Computed values

Crystal  System  Functional  Remark  Result
Hf(CH3)2* → Hf(CH3)* + CH3* on Hf/N-terminated HfN(100)  -  r2SCAN+rVV10//rev-vdW-DF2  the same calculation in rev-vdW-DF2 missed its lab check  activation energy (Ea) relative to the adsorbed reactant state 1.37 eV
the reaction MoH2Cp2* → MoH2(Cp)* + (Cp)* on Mo(110) precovered with 10.3 CO per nm²  1.75 nm² cell  RPBE//rev-vdW-DF2  an adsorbate's ring lies on the surface, and has nearly left its metal; an adsorbed state may be short-lived; the saddle has no imaginary mode on a rigid slab; the reactant is unbound in this method, so this means little  activation energy (Ea) relative to the adsorbed reactant state 0.52 eV
reaction Ta(NH2)Cp2* → TaCp2* + NH2* on N-terminated ε-TaN(10-11)  -  r2SCAN+rVV10//rev-vdW-DF2  the same calculation in rev-vdW-DF2 missed its lab check  activation energy (Ea) relative to the adsorbed reactant state 0.47 eV
the reaction Cu(hfac)2* → Cu(CF3C(O)CC(CF3)O)(hfac)* + H* on Al/Cu-terminated θ-CuAl2(101)  hfac: hexafluoroacetylacetonate  rev-vdW-DF2  this method missed its lab check; a bond is so stretched that an adsorbate may be little more than its pieces; the surface itself rearranges; the barrier may be far too high, as the path may not begin at the reactant's lowest pose; it probably has a faster way to split  activation energy (Ea) relative to the adsorbed reactant state 1.50 eV
the reaction Al(iPr-amd)(CH3)2* → Al(iPr-amd)(CH3)* + CH3* on Al-terminated Ni2Al3(10-11)  iPr-amd: N,N'-diisopropylacetamidinate  r2SCAN+rVV10//rev-vdW-DF2  the same calculation in rev-vdW-DF2 missed its lab check; the barrier may be too low, as DFT didn't follow the whole path; the barrier may be far too high, as the path may not begin at the reactant's lowest pose  activation energy (Ea) relative to the adsorbed reactant state 0.69 eV; apparent activation barrier, referenced to the gas-phase reactant -1.17 eV
the reaction Si3H8* → SiH3SiH2SiH2* + H* on Si/Ti-terminated Ti5Si3(0001)  -  rev-vdW-DF2  this method missed its lab check; the program warned about an electronic state; it probably has a faster way to split  activation energy (Ea) relative to the adsorbed reactant state 0.27 eV; apparent activation barrier, referenced to the gas-phase reactant -2.37 eV
bond scission of adsorbed Rh(CH2CHCHCH2) that gives Rh(CH2CHCHCH)* and H* on rhodium (100)  -  r2SCAN+rVV10//rev-vdW-DF2  the same calculation in rev-vdW-DF2 missed its lab check  activation energy (Ea) relative to the adsorbed reactant state 0.42 eV
elementary step RuF4* → RuF3* + F* on the Al termination of RuAl(100) at 7.4 nm⁻² C precoverage  1.07 nm² surface supercell  optB88-vdW//rev-vdW-DF2  the same calculation in rev-vdW-DF2 missed its lab check on clean surfaces' barriers; the surface itself rearranges; the layer rearranges into a lower form than its reference; the layer has a lower arrangement that the search missed; counts from the reactant's rearranged layer; the search may have missed a lower arrangement of the layer; further bonds break past the saddle  activation energy (Ea) relative to the adsorbed reactant state 0.33 eV
reaction TiCpCl3* → TiCpCl2* + Cl* on Al-terminated γ-TiAl(110) precovered with 17.5 Al per nm²  1.37 nm² surface supercell  r2SCAN+rVV10//rev-vdW-DF2  the same calculation in rev-vdW-DF2 missed its lab check on clean surfaces' barriers; the energy of spin polarization is rev-vdW-DF2's; an adsorbed state may be short-lived; the slab's lower magnetic state isn't used  activation energy (Ea) relative to the adsorbed reactant state 0.06 eV
CH3CH2I* → CH3CHI* + H* on Ir(111) precovered with 4.8 I/nm²  1.03 nm² surface supercell  RPBE//rev-vdW-DF2  the reactant is unbound in this method, so this means little  activation energy (Ea) relative to the adsorbed reactant state 1.41 eV
the reaction HCOOH* → HCOO* + H* on Ru(0001) precovered with 1.9 (Cp) per nm²  1.59 nm² cell  RPBE//rev-vdW-DF2  -  activation energy (Ea) relative to the adsorbed reactant state 0.17 eV; reverse barrier height, Eb,rev, from products at infinite separation on the surface 1.29 eV
surface reaction SiH3CH3_ad → SiH2CH3_ad + H_ad on Si-terminated TaSi2(10-12) in the presence of 15.7 coadsorbed F per nm²  1.53 nm² surface supercell  r2SCAN+rVV10//rev-vdW-DF2  the same calculation in rev-vdW-DF2 missed its lab check on clean surfaces' barriers; the surface itself rearranges; the layer rearranges into a lower form than its reference; the layer has a lower arrangement that the search missed; counts from the reactant's rearranged layer; the search may have missed a lower arrangement of the layer; may include a further rebuilding of the surface  activation energy (Ea) relative to the adsorbed reactant state 0.46 eV
splitting of surface-bound SiHCl3 into adsorbed SiHCl2 and one chlorine adatom on the silicon-terminated (111) face of C54-structure TiSi2 precovered with 8.8 extra silicon atoms per square nanometer  1.36 nm² surface supercell  r2SCAN+rVV10//rev-vdW-DF2  the same calculation in rev-vdW-DF2 missed its lab check on clean surfaces' barriers  activation energy (Ea) relative to the adsorbed reactant state 0.90 eV; reverse barrier height, Eb,rev, from products at infinite separation on the surface 1.47 eV; apparent activation barrier, referenced to the gas-phase reactant 0.53 eV
*Al(CH3)3 decomposition to *Al(CH3)2 + *CH3 over the Al-terminated (110) facet of Al3Ti already covered by 6.4 I adatoms per nm²  1.4 nm² surface supercell  RPBE//rev-vdW-DF2  the layer has a lower arrangement that the search missed; the layer rearranges into a higher form than its reference, and a lower one may exist; the reactant is unbound in this method, so this means little  activation energy (Ea) relative to the adsorbed reactant state 1.40 eV
elementary step NH3* + * → NH2* + H* on Mo5Si3(110) with Si termination  -  rev-vdW-DF2  this method missed its lab check  activation energy (Ea) relative to the adsorbed reactant state 0.88 eV; apparent activation barrier, referenced to the gas-phase reactant -0.05 eV
the reaction Pt(CH3)2(CO)2* → Pt(CH3)2(CO)* + CO* on Si-terminated PtSi(011) (axes b < a < c) precovered with 3.8 CH3 per nm²  1.58 nm² cell  rev-vdW-DF2  this method missed its lab check on clean surfaces' barriers  activation energy (Ea) relative to the adsorbed reactant state 0.22 eV; apparent activation barrier, referenced to the gas-phase reactant -1.04 eV; ΔEa,app (covered − clean), with gas-phase reference states -0.21 eV